formula  space group  case  method  E_surf [J/m2]
tetragonal Sc3Zn2In  P4/mmm, #123  (101) surface plane, film 9.5 angstroms in thickness  PET-OMat-S (machine-learned potential)  1.2
hexagonal TbPtP  P-6m2, #187  (11-20) surface plane, film 4.1 angstroms in thickness  PBEsol+SOC  1.6